Calculated properties

According to HSE06-D3(BJ)//r2SCAN+rVV10, the reaction O-ZnMe* + H → O-Zn(CH2)* + H2 (hydrogen abstraction by a radical; following O-H* + ZnMe2 → O-ZnMe* + CH4; the grafted Zn is bonded to one O of the surface) on α-cristobalite SiO2(101) with 4.9 single silanols per nm² (1.63 nm² cell) (remark: not checked against measurements) has an activation barrier (from the adsorbed state) of 0.30 eV, a transition-state energy (relative to the separated reactants) of 0.28 eV, a reverse barrier (from the adsorbed products) of 0.34 eV and an overall barrier (largest rise from any state to a later one, desorption included) of 0.30 eV.
At the HSE06 ΔSCF on r2SCAN+rVV10 geometries level, a surface Hf atom (bonded to 6 O, and to O of the adsorbate; 1.8 Å below the adsorbate-free surface's top heavy atom) beside the adsorbed product of the step O-H* + O-Ti(OiPr)3* → (O)2Ti(OiPr)2* + iPrOH (earlier: Ti(OiPr)4 binds at O-H and loses OiPr as iPrOH) on HfO2(-111) (monoclinic, hydroxylated, 2.3 terminal OH nm⁻² + 2.3 bridging OH nm⁻²) (adsorbate coverage of 0.76 per nm²) (remark: its lab check passed, but had no case like this; the product may have lower forms; less sure for a transition metal in a compound) shows a core-level Hf 4f7/2 binding-energy shift (relative to the substrate's own line) of 0.10 eV.